Simulation summary

tetragonal ordered W0.5Mo0.5VO5 (P-4) / hybrid DFT (HSE06) / largest spin moment on one atom 0.988 μB